Calculated properties

At the PBEsol ΔSCF on r²SCAN+rVV10 geometries level, a C atom (in C5H9O2; bonded to H and 2 C) of reacted acetylacetone (enol) (turned into C5H9O2 (with H from the slab, on Si)) on α-cristobalite SiO₂(101) with surface Si-H at 4.9 per square nanometre (θ = 0.61 nm⁻²) (remark: not checked against measurements; other products may be lower) shows a C 1s XPS chemical shift vs. C bonded to H and 2 C in the free acetylacetone (Hacac) molecule of -1.00 eV.
At the PBEsol ΔSCF on r²SCAN+rVV10 geometries level, a C atom (bonded to H and 2 C; one of 5 alike) of intact adsorbed aniline on fluorinated monoclinic HfO2(-111), with 18.3 F per nm² (coverage 0.76 per nm²) (remark: not checked against measurements; the surface is metastable, as it has a lower form; a bond of the surface opens) shows a C 1s binding energy shift referenced to the C bonded to H and 2 C in gas-phase C6H5NH2, average of 5 such atoms of 0.77 eV.
According to PBEsol ΔSCF on r²SCAN+rVV10 geometries, a C atom (in C8H21N2Si; bonded to 2 H, N and C; one of 4 alike) of reacted SiH2(NEt2)2 (split into C8H21N2Si (on O) and H (on Mo)) on Mo(110)-(2×1)-O (θ = 1/2, 3-fold hollow sites) (θ = 0.55 nm⁻²) (remark: not checked against measurements; other products may be lower) has a core-level C 1s binding-energy shift (relative to C bonded to 2 H, N and C in gaseous SiH2(NEt2)2, after adding the adsorbate-free surface's work function) of -0.46 eV.
At the PBEsol ΔSCF on r²SCAN+rVV10 geometries level, a C atom (bonded to 3 H and Si; one of 3 alike) of intact adsorbed SiMe3(OMe) on hydroxylated (-111) face of monoclinic-phase ZrO₂ bearing 4.5 bridging OH groups per square nanometer (θ = 0.75 nm⁻²) (remark: not checked against measurements; a bond of the surface opens) shows a C 1s core-level shift referenced to C with 3 H neighbours and one Si neighbour in SiMe3(OMe) vapour of -0.29 eV.
According to r²SCAN ΔSCF on r²SCAN+rVV10 geometries, a C atom (bonded to N and 3 C; C-N 1.48 Å, C-C 1.54 to 1.57 Å) of intact adsorbed W(NtBu)2(NMe2)2 on pristine (0001) facet of β-phase Si₃N₄ (θ = 0.67 nm⁻²) (remark: not checked against measurements; the surface is metastable, as it has a lower form; partly dissociated, with a bond stretched by over 18%) has a core-level C 1s binding-energy shift (relative to C bonded to N and 3 C in gaseous W(NtBu)2(NMe2)2) of 1.49 eV, an initial-state part of the C 1s shift (relative to C bonded to N and 3 C in gaseous W(NtBu)2(NMe2)2) of 2.53 eV and a final-state (screening) part of the C 1s shift (relative to C bonded to N and 3 C in gaseous W(NtBu)2(NMe2)2) of -1.04 eV.
At the r²SCAN ΔSCF on HSE06 geometries level, a C atom (bonded to 4 Si at 1.81 to 1.98 Å; 2.8 Å from the defect's centre; 1.3 Å into the 4H-SiC from the interface at the Si face (0001) of 4H-SiC) at interstitial H (charge +1; 1.5 Å into the amorphous SiO2 from the interface at the Si face (0001) of 4H-SiC) in a stack of nitrided 4H-SiC/SiO₂ stack with (0001) and (000-1) interfaces (remark: atoms' shifts narrowly missed their lab check; one small model of the interface; includes a wider rearrangement of the stack; atoms move off their sites) shows a C 1s CLS vs. the mean BE inside defect-free 4H-SiC of 1.06 eV.
According to HSE06 ΔSCF on r²SCAN+rVV10 geometries, a C atom (in C13H17HfO; bonded to H and 2 C; one of 3 alike) of the adsorbed product of the step O-H* + Hf(MeCp)2Me(OMe) → O-Hf(MeCp)2(OMe)* + CH4 on hydroxylated α-Al2O3(0001), with 15.3 bridging OH per nm² (coverage 0.73 per nm²) (remark: not checked against measurements; the product may have lower forms) has a core-level C 1s binding-energy shift (relative to C bonded to H, 2 C and Hf in gaseous Hf(MeCp)2Me(OMe), a mean over 4 such atoms) of -2.67 eV.
According to PBEsol ΔSCF on r²SCAN+rVV10 geometries, a C atom (in CHO2; bonded to H and 2 O) of the adsorbed product of the step OH* + HCOOH → O2CH* + H2O on hydroxylated β-Ga2O3(010), with 5.8 terminal OH and 5.8 bridging OH per nm² (coverage 0.73 per nm²) (remark: not checked against measurements; the product may have lower forms; less sure, as electrons probably drifted into a level that the hole pulls down) has a C 1s core-electron binding energy shift (ΔCEBE) from C attached to H and 2 O in gaseous HCOOH of -1.96 eV.